Simulation summary

Task: estimate the GGA-PBEsol result for Cd2GaTaAs4 (space group Pmm2).
Answer: bulk elastic modulus 61 GPa

Q: What does PBE+D3(BJ) give for In2AlGaO6 (space group Cm) (-1.5% biaxial strain in the (100) plane)?
A: The calculated minimum vertical band gap is 2.339 eV.

Task: estimate the PET-OMat-S (machine-learned potential) result for Sc2AlY3N6 (space group P2/m).
Answer: bulk elastic modulus 168 GPa

Q: What does HSE06@PBE give for gallium aluminum antimonide (GaAl2Sb3) (space group P3m1) (+1.2% uniaxial strain along [0001])?
A: The calculated band gap is 0.95 eV.